Calculated properties

- Sc2Ni3Rh3B4 in Cmmm, No. 65: HISS mean atomic volume 11 Å3/atom
- rock-salt magnesium selenide in Fm-3m, No. 225, -1% uniaxial strain along [111]: PBEsol+D3 mean atomic volume 20 Å3/atom
- GaMoO4F in P4/nmm, No. 129, at 4 GPa: HSE06 mean atomic volume 13 Å3/atom
- B3N2As in P3m1, at 8 GPa: PET-OMAD-S (machine-learned potential) mean atomic volume 8 Å3/atom
- InGaSb2Se2Te4 in Pm, No. 6: r2SCAN+D3(BJ) heat of formation -0.3 eV per atom
- TaNbPd2 in P4mm: PET-MAD-S 1.6 (machine-learned potential) G_Hill 47.87 GPa, isotropic Young's modulus in the Voigt–Reuss–Hill (VRH) scheme 132.3 GPa, C11 226.7 GPa, C12 212.4 GPa, C13 137.0 GPa, C33 257.7 GPa
- InAl3Sb2As2 in Cm, No. 8, +1.6% biaxial strain in the (010) plane: PBEsol mean atomic volume 28 Å3/atom
- Hg2Zn3S2Te3 in Imm2, +2% uniaxial strain along [100]: PET-MAD-S 1.6 (machine-learned potential) lowest Γ-point phonon frequency excluding acoustic modes (imaginary reported as negative) 14.09 cm⁻¹
- CdPbS2 in P4/mmm, No. 123: SCAN+rVV10 mean atomic volume 23 Å3/atom
- CsAcOSe in R3m, No. 160: r2SCAN heat of formation -2.3 eV per atom
- lanthanum(III) selenide (La2Se3) in P-3m1, No. 164: r2SCAN+D3(BJ) (remark: without LO-TO splitting) highest optical phonon frequency at Γ 178 cm⁻¹
- Zr6RhSn in Pm-3, No. 200: PBEsol heat of formation -0.4 eV per atom